Within LDA, Pt3Fe (space group P4/mmm) (+1.6% [100] uniaxial strain, lateral dimensions fixed) is found to have an average distance from each atom to its closest neighbor of 2.704 angstrom, a smallest first-neighbour distance of iron of 2.704 angstrom and a longest center-to-vertex distance in the Fe coordination polyhedron of 2.738 angstrom.
MnPSe3 (manganese phosphorus triselenide) (space group C2/m) (lattice parameters set to MnPS3 values) was studied in rev-vdW-DF2, where its average distance from each atom to its closest neighbor equals 2.292 angstrom and its mean first-shell distance at the Se site equals 2.224 angstrom.
Within PBE, HfZr2SnO8 (space group Pmm2) (lattice parameters set to HfZr2TiO8 values) is found to have an average distance from each atom to its closest neighbor of 2.053 angstrom and a ⟨d⟩ from the Sn site to its 4 NNs of 2.056 angstrom.
Ti4AlN3 MAX phase (+2.4% [11-20] uniaxial strain, lateral dimensions fixed) was studied in PBE, where its average distance from each atom to its closest neighbor equals 2.189 angstrom, its smallest first-neighbour distance of aluminum equals 2.858 angstrom and its longest center-to-vertex distance in the Al coordination polyhedron equals 3.067 angstrom.
Hf4PtZn (space group C2/m) (lattice parameters set to Hf4PtCd values) was studied in r2SCAN, where its average distance from each atom to its closest neighbor equals 2.913 angstrom and its ⟨d⟩ from the Zn site to its 12 NNs equals 3.049 angstrom.
tetragonal germanium(IV) sulfide (space group I-42d) ((110) biaxial strain, ε_∥ = -1.5%, ε_⊥ = 0) was studied in PBEsol, where its average distance from each atom to its closest neighbor equals 2.231 angstrom, its smallest first-neighbour distance of sulfur equals 2.231 angstrom and its longest center-to-vertex distance in the S coordination polyhedron equals 2.232 angstrom.
Within PBEsol, CaNi2P2 (space group I4/mmm) (+3.6% [001] uniaxial strain, lateral dimensions fixed) is found to have an average distance from each atom to its closest neighbor of 2.415 angstrom, a smallest first-neighbour distance of calcium of 2.983 angstrom and a longest center-to-vertex distance in the Ca coordination polyhedron of 3.079 angstrom.
YIn2Cu3O6 (space group C2/m) (+2.4% [001] uniaxial strain, lateral dimensions fixed) was studied in PBEsol, where its average distance from each atom to its closest neighbor equals 1.941 angstrom, its smallest first-neighbour distance of indium equals 2.211 angstrom and its longest center-to-vertex distance in the In coordination polyhedron equals 2.214 angstrom.
Within r2SCAN, ordered Sn0.25Ge0.25Si0.5O2 (space group Immm) (lattice parameters set to TiGeSi2O8 values) is found to have an average distance from each atom to its closest neighbor of 1.799 angstrom and a ⟨d⟩ from the Sn site to its 6 NNs of 1.977 angstrom.
Ti5Al2C3 MAX phase (+2% [1-100] uniaxial strain, lateral dimensions fixed) was studied in PBEsol, where its average distance from each atom to its closest neighbor equals 2.250 angstrom, its smallest first-neighbour distance of carbon equals 2.063 angstrom and its longest center-to-vertex distance in the C coordination polyhedron equals 2.204 angstrom.
Within PBEsol, RbSn2AsBr2 (space group P-6m2) (lattice parameters set to RbPb2AsBr2 values) is found to have an average distance from each atom to its closest neighbor of 3.151 angstrom and a ⟨d⟩ from the Sn site to its 7 NNs of 3.168 angstrom.
ordered PtGe0.25Si0.75 (space group Pm) (+1% [010] uniaxial strain, lateral dimensions fixed) was studied in PBE, where its average distance from each atom to its closest neighbor equals 2.447 angstrom, its smallest first-neighbour distance of platinum equals 2.417 angstrom and its longest center-to-vertex distance in the Pt coordination polyhedron equals 3.050 angstrom.
Within PBE, monoclinic aluminium niobate ((100) biaxial strain, ε_∥ = +4.5%, ε_⊥ = 0) is found to have an average distance from each atom to its closest neighbor of 1.904 angstrom, a smallest first-neighbour distance of aluminum of 1.918 angstrom and a longest center-to-vertex distance in the Al coordination polyhedron of 2.033 angstrom.
ordered Sn0.5Ge0.25Si0.25O2 (space group Pmmm) (applied [010]–[100] shear of +1.5%) was studied in PBEsol, where its average distance from each atom to its closest neighbor equals 1.906 angstrom, its smallest first-neighbour distance of oxygen equals 1.812 angstrom and its longest center-to-vertex distance in the O coordination polyhedron equals 2.065 angstrom.
Within LDA, Ge9Si (space group R3m) (+1.5% shear strain between [1-100] and [0001]) is found to have an average distance from each atom to its closest neighbor of 2.418 angstrom, a smallest first-neighbour distance of germanium of 2.386 angstrom and a longest center-to-vertex distance in the Ge coordination polyhedron of 2.442 angstrom.
MgAl2 (space group P-3m1) (lattice parameters set to CdAl2 values) was studied in PBEsol, where its average distance from each atom to its closest neighbor equals 2.887 angstrom and its ⟨d⟩ from the Mg site to its 12 NNs equals 2.977 angstrom.
PdSeS (space group Pca21) (+3% [010] uniaxial strain, lateral dimensions fixed) was studied in rev-vdW-DF2, where its average distance from each atom to its closest neighbor equals 2.304 angstrom, its smallest first-neighbour distance of palladium equals 2.355 angstrom and its longest center-to-vertex distance in the Pd coordination polyhedron equals 2.477 angstrom.
Within PBE, FeB-type titanium monosilicide (space group Pnma) (applied [010]–[100] shear of +2.4%) is found to have an average distance from each atom to its closest neighbor of 2.476 angstrom, a smallest first-neighbour distance of titanium of 2.553 angstrom and a longest center-to-vertex distance in the Ti coordination polyhedron of 2.769 angstrom.
Within PBEsol, Pb5SSe4 (space group I4/mmm) (-2.25% biaxial strain in the (110) plane, other dimensions held) is found to have an average distance from each atom to its closest neighbor of 2.940 angstrom, a smallest first-neighbour distance of lead of 2.890 angstrom and a longest center-to-vertex distance in the Pb coordination polyhedron of 3.034 angstrom.
MoReS2Se2 (space group P-6m2) (+1.5% uniaxial strain along [11-20], other dimensions held) was studied in PBE+D3(BJ), where its average distance from each atom to its closest neighbor equals 2.465 angstrom, its smallest first-neighbour distance of molybdenum equals 2.402 angstrom and its longest center-to-vertex distance in the Mo coordination polyhedron equals 2.412 angstrom.
Within PBE, Ni8PI (space group P-4) (lattice parameters set to Pd8PI values) is found to have an average distance from each atom to its closest neighbor of 2.320 angstrom and a mean first-shell distance at the Ni site of 2.276 angstrom.
YbNb2O6 (space group P4/mmm) (lattice parameters set to EuNb2O6 values) was studied in PBEsol, where its average distance from each atom to its closest neighbor equals 2.042 angstrom and its ⟨d⟩ from the Yb site to its 12 NNs equals 2.672 angstrom.
Pb3Sn3S5Se (space group Cm) (-4.5% biaxial strain in the (001) plane, other dimensions held) was studied in PBEsol (remark: doubtful: the cells may differ in a second way, such as a distortion that only some of them made, so their differences needn't come from the stated change), where its average distance from each atom to its closest neighbor equals 2.775 angstrom, its smallest first-neighbour distance of tin equals 2.732 angstrom and its longest center-to-vertex distance in the Sn coordination polyhedron equals 3.130 angstrom.
Within PBE, MgSnO3 (magnesium metastannate) (space group I4/mcm) (lattice parameters set to MgTiO3 values) is found to have an average distance from each atom to its closest neighbor of 2.000 angstrom and a ⟨d⟩ from the Sn site to its 6 NNs of 1.966 angstrom.